LAK on r2SCAN geometries predicts that a Ga atom (bonded to 4 O; 2.79 Å from the defect) at interstitial H (charge +1; as a hydroxyl; nearest metals Ga at 2.3 Å, Zn at 2.5 Å, In at 2.6 Å, Ga at 2.8 Å and Zn at 3.4 Å) in low-density non-crystalline InGaZnO4 (mass density 5.24 g/cm³) (remark: such values missed their lab check; a learned potential made the glass; includes a lasting rearrangement of the glass) has a ⁷¹Ga C_Q of -13.8 MHz.